Simulation summary

At the r2SCAN+rVV10 level, VS3 [P21/m] shows a G of 25 GPa and a Young modulus of 64 GPa.
According to r2SCAN, the CaMg8Hg15Cd8S32 (110) surface [I-4, tetragonal] has a surface energy σ of 0.40 J/m^2.
At the the study of a defect (r2SCAN, against HSE06's band edges) level, an interstitial aluminum atom in thortveitite-type indium pyrosilicate shows a defect formation energy E_f (EF at midgap, most favorable chemical potentials) of 1.10 eV and an interstitial E_f at EF = Eg/2 (elemental chemical potential) of -2.45 eV.
According to learned potential, on a structure that it relaxed and DFT didn't, the Au7CdAl2 (101) surface [P2_1, monoclinic] (slab: large) has a MLIP adsorption energy of OH at the MLIP-relaxed geometry, without DFT relaxation of 0.56 eV, a MLIP adsorption energy of OOH at the MLIP-relaxed geometry, without DFT relaxation of 4.14 eV and an OH adsorption energy minus OOH adsorption energy from a machine learning potential on its own optimised structure without DFT reoptimisation of -3.589 eV.
According to r2SCAN, an interstitial copper atom in AlHf4N3 [P6_3/mmc, hexagonal] has an Eb of one added Cu atom of 0.02 eV, a ΔV_rel(Cu_i) of 5.6 Å3 and a Cu-induced change in net cell magnetic moment (one atom added) of 0.00 Bohr magnetons.
At the r2SCAN level, the CaBe2N2 (001) surface [I4/mcm, tetragonal] shows an ionization potential (IP) of 2.01 eV.
At the r2SCAN+rVV10 level, the (103) surface of KAg2Te2 [P21/m] shows a surface energy σ of 0.41 J/m^2.
At the r2SCAN level, Ti5Te [C2/m, monoclinic] shows a maximum local magnetic moment of 0.67 Bohr magnetons, a spontaneous magnetization of 0.00 T, a Fermi-level spin polarization magnitude of 0.00 % and a ferromagnetic stabilization energy relative to the lowest competing magnetic order of -14 meV per magnetic atom.
According to G0W0 with spin-orbit coupling, Sc3InS6 [C2/c] has a calculated energy band gap of 2.58 eV.
At the r2SCAN+U, at the ground state's structure level, Lu2O2(O2) [C2/m, monoclinic] shows an estimated EC − E_5d(Ce³⁺) of 0.45 eV.
According to HSE06, GaAl7N8 [Cm, monoclinic] has a formation enthalpy of -1.39 eV atom⁻¹.
According to HSE06, Zn2GaO2N [Cmc21] has a calculated smallest direct gap of 2.64 eV and a calculated band gap in the presence of spin-orbit coupling of 2.64 eV.
At the r2SCAN level, a neutral missing nickel atom in NdNiAl [P-62m, hexagonal] (Ni-rich) shows a formation enthalpy of 0.67 eV.
At the r2SCAN level, the La2MgRu2 (100) surface [C2/c, monoclinic] shows a surface energy σ of 0.89 J/m^2.
At the r2SCAN level, Zr3Rh7Si4 [C2/m, monoclinic] shows a net magnetic moment μ of 0.00 Bohr magnetons per atom.
At the PBEsol level, Sm8Pd7InSb16 [I-4m2] shows a crystal density of 8.88 g/cm³, an energy above the convex hull of competing phases of 10 meV/atom and a total DOS at the Fermi energy of 0.54 per eV per atom.